At the HSE06 level, Ca2SbI in R-3m shows a calculated direct band gap of 2.17 eV.